Calculations on the reaction Ga-O-H* + LaCp3 → Ga-O-La(C5H5)2* + CpH (next cycle's ligand exchange; following O-H* + GaMe3 → O-GaMe2* + CH4 and then O-GaMe2* + H2O → O-GaMe(OH)* + CH4 and then O-GaMe(OH)* + H2O → O-Ga(OH)2* + CH4; the grafted Ga is bonded to one O and one OH of the surface) on OH-terminated α-cristobalite SiO2(101) with 4.9 OH nm⁻² as single silanols (simulation box cross-sectional area: 1.63 nm2) with r2SCAN+rVV10 (remark: the reference surface relaxed to a lower form; the starting fragment isn't quite the equation's) yield a post-reaction bond distance R(La-O) of the newly formed bond of 2.52 Å.